Calculated properties

- hexagonal Y4As2O3 (#187): MACE-MPA-0+D3(BJ) (machine-learned potential) bulk modulus 103 GPa